First-principles data

amorphous HfO<sub>2</sub> surface with an OH density of 6.7 nm⁻², reaction [C5H7O2]* + Hf(NEtMe)4 → NEtMe* + [C5H7O2]Hf(NEtMe)3* (Hf(NEtMe)4 = tetrakis(ethylmethylamido)hafnium) at a full inhibitor layer of acetylacetone (enol) (bound by Hacac + OH* → C5H7O2* + H2O; 3.3 per nm²), in-plane cell area 1.19 nm²
functional: r²SCAN+rVV10
remark: an unconfirmed saddle; one patch of a glass that a learned potential made
Bader net atomic charge of the reacting O at the saddle point: -1.28 e
Bader net atomic charge of the reacting N at the saddle point: -1.22 e

silanol-terminated SiO<sub>2</sub>(101) in the α-cristobalite structure, α<sub>OH</sub> = 4.9 OH/nm² (single silanols only), reaction Ga-O-H* + HfCl4 → Ga-O-HfCl3* + HCl (next cycle's ligand exchange; following O-H* + GaMe3 → O-GaMe2* + CH4 and then O-GaMe2* + H2O → O-GaMe(OH)* + CH4 and then O-GaMe(OH)* + H2O → O-Ga(OH)2* + CH4; the grafted Ga is bonded to one O and one OH of the surface), in-plane supercell area 1.63 nm²
functional: r²SCAN+rVV10
Bader net atomic charge on the reacting O atom, transition state: -1.28 e
Bader net atomic charge on the reacting H atom, transition state: 0.36 e
Bader net atomic charge on the reacting Hf atom, transition state: 2.55 e
Bader net atomic charge on the reacting Cl atom, transition state: -0.34 e

amorphous Al<sub>2</sub>O<sub>3</sub> surface with an OH density of 7.2 nm⁻², reaction AlMe3 → AlMe2* + Me* (AlMe3 = trimethylaluminium) at a full inhibitor layer of bis(dimethylamino)dimethylsilane (bound by SiMe2(NMe2)2 + H* → SiC4H12N* + C2H7N; 1.8 per nm²), less one molecule per cell,, in-plane cell area 1.11 nm²
functional: r²SCAN+rVV10
remark: one patch of a glass that a learned potential made; the slab has a lower form
Bader net atomic charge of the reacting O at the saddle point: -1.72 e
Bader net atomic charge of the reacting C at the saddle point: -0.72 e